First-principles data

## Co4InSn4Pb3 [#38]
DFT-r2SCAN results
average DOS within approximately ±0.4 eV of the Fermi level: 0.673 states/eV per atom
mixing enthalpy with respect to P4/mbm CoInSn and P4/mbm CoSnPb: 1.552 meV/atom

## Sr2TaTiNi2As4 [#21]
SCAN+rVV10 results
average DOS within approximately ±0.4 eV of the Fermi level: 0.569 states/eV per atom
mixing enthalpy with respect to I-4m2 SrTaNiAs2 and I-4m2 SrTiNiAs2: -4.060 meV/atom

## Zr2Sn [#62]
DFT-HSE06 results
average DOS within approximately ±0.4 eV of the Fermi level: 0.642 states/eV per atom

## CrPd3Au2 [#10], vanadium dopant on a Cr site, substitution level 1/4
DFT-r2SCAN results
average DOS within approximately ±0.4 eV of the Fermi level: 0.751 states/eV per atom
spin polarisation in the vicinity of the Fermi level: -1.65 %
total spin moment ms of the cell: 1.977 μ_B
largest single-site spin moment (m_max): 3.633 μ_B

## Fe6Ga2B [#157], neutral Ga vacancy, cell size N_atoms = 27
BEEF-vdW results
average DOS within approximately ±0.4 eV of the Fermi level: 0.690 states/eV per atom
spin polarisation in the vicinity of the Fermi level: -43.11 %
largest single-site spin moment (m_max): 2.552 μ_B

## Ti5VC3N3 [#6], O dopant on a N site (next to 5 Ti and 1 V), substitution level 1/6
DFT-PBEsol results
average DOS within approximately ±0.4 eV of the Fermi level: 0.364 states/eV per atom

## MgSc3S [#221], Fe dopant on a Mg site, substitution level 1/8
BLYP results
remark: doubtful
average DOS within approximately ±0.4 eV of the Fermi level: 0.916 states/eV per atom

## MoVS2Se2 [#187], Bi dopant on a Mo site, substitution level 1/4
rVV10 results
average DOS within approximately ±0.4 eV of the Fermi level: 0.626 states/eV per atom
spin polarisation in the vicinity of the Fermi level: -17.00 %
total spin moment ms of the cell: 2.965 μ_B
largest single-site spin moment (m_max): 0.711 μ_B

## GaB2As2Sb [#8], neutral As vacancy, cell size N_atoms = 30
DFT (LDA) results
remark: doubtful: a label or description may not fit the structure that was computed
average DOS within approximately ±0.4 eV of the Fermi level: 0.150 states/eV per atom

## BaAg2Al2 [#129], neutral Al-on-Ag antisite (5-fold site), cell size N_atoms = 30
DFT-r2SCAN results
average DOS within approximately ±0.4 eV of the Fermi level: 0.509 states/eV per atom

## Sr3Pd7Al2 [#12]
v2-sregTM results
average DOS within approximately ±0.4 eV of the Fermi level: 0.389 states/eV per atom

## NiAu3 [#12], Mn dopant on a Ni site, substitution level 1/8
DFT-r2SCAN results
average DOS within approximately ±0.4 eV of the Fermi level: 0.565 states/eV per atom
spin polarisation in the vicinity of the Fermi level: -9.01 %
total spin moment ms of the cell: 5.144 μ_B
largest single-site spin moment (m_max): 4.257 μ_B

## MoRh7 [#225], neutral Rh-on-Mo antisite, cell size N_atoms = 32
DFT-HSE06 results
average DOS within approximately ±0.4 eV of the Fermi level: 0.856 states/eV per atom

## HfTiCu [#123], Ta dopant on a Hf site, substitution level 1/8
r2SCAN+D3(BJ)-ATM results
average DOS within approximately ±0.4 eV of the Fermi level: 0.678 states/eV per atom

## TaNb3Ru4 [#139]
DFT-PBEsol results
average DOS within approximately ±0.4 eV of the Fermi level: 1.071 states/eV per atom

## Ti4NiC2 [#63]
r2SCAN+rVV10 results
average DOS within approximately ±0.4 eV of the Fermi level: 0.537 states/eV per atom

## Sn2Si4C3Ge3 [#6], neutral Si vacancy (site 3 of 4), cell size N_atoms = 24
DFT-PBEsol results
average DOS within approximately ±0.4 eV of the Fermi level: 0.260 states/eV per atom

## Ba2Pt5Ga4 [#69], Zn dopant on a Ga site, substitution level 1/12
DFT-PBEsol results
average DOS within approximately ±0.4 eV of the Fermi level: 0.368 states/eV per atom

## WMo2Cr [#123]
DFT-PBEsol results
average DOS within approximately ±0.4 eV of the Fermi level: 0.732 states/eV per atom

## MnAl2Si [#194], Zn dopant on an Al site, substitution level 1/16
DFT-r2SCAN results
average DOS within approximately ±0.4 eV of the Fermi level: 0.479 states/eV per atom

## LiNi2Si [#225], Sb dopant on a Si site, substitution level 1/8
MS-PBEl results
average DOS within approximately ±0.4 eV of the Fermi level: 0.553 states/eV per atom

## Hf3ZrC2 [R-3m], Sc substituting for Hf, 1 in 12
DFT-PBEsol results
average DOS within approximately ±0.4 eV of the Fermi level: 0.509 states/eV per atom

## Ba2Pt3PdZn4 [#115]
HSE12s results
average DOS within approximately ±0.4 eV of the Fermi level: 0.276 states/eV per atom

## Ti2SiN [P63/mmc], Sn substituting for Si, 1 in 8
vdW-DF2 results
average DOS within approximately ±0.4 eV of the Fermi level: 0.500 states/eV per atom

## Ba8AuN2 [#12], Sr dopant on a Ba site (6-fold site), Sr doping level: 4.17%
AM05 results
average DOS within approximately ±0.4 eV of the Fermi level: 0.575 states/eV per atom

## Ca4RhPd3 [#123], neutral Ca vacancy, cell size N_atoms = 32
DFT-PBEsol results
average DOS within approximately ±0.4 eV of the Fermi level: 0.417 states/eV per atom

## Ti6InBi [#200], neutral In vacancy, cell size N_atoms = 32
DFT-HSE06 results
average DOS within approximately ±0.4 eV of the Fermi level: 1.126 states/eV per atom

## Ti2WPd3Ge3 [#38]
DFT-r2SCAN results
average DOS within approximately ±0.4 eV of the Fermi level: 0.700 states/eV per atom

## Cu9Al4 [#215], neutral Al vacancy (11-fold site), cell size N_atoms = 52
DFT-r2SCAN results
average DOS within approximately ±0.4 eV of the Fermi level: 0.229 states/eV per atom

## PdNb2S4Se2 [#12], Ga dopant on a Pd site, substitution level 1/5
rVV10 results
average DOS within approximately ±0.4 eV of the Fermi level: 0.187 states/eV per atom

## MgScIr4Ga2 [P4/mmm], neutral Ir-on-Ga antisite (site 1 of 2), 32-atom cell
optB88-vdW results
average DOS within approximately ±0.4 eV of the Fermi level: 0.385 states/eV per atom

## Mo3VSe7Te [#156], Sb dopant on a Se site (site 7 of 7), Sb doping level: 14.3%
rVV10 results
average DOS within approximately ±0.4 eV of the Fermi level: 0.420 states/eV per atom
spin polarisation in the vicinity of the Fermi level: -10.73 %
total spin moment ms of the cell: 0.721 μ_B
largest single-site spin moment (m_max): 0.889 μ_B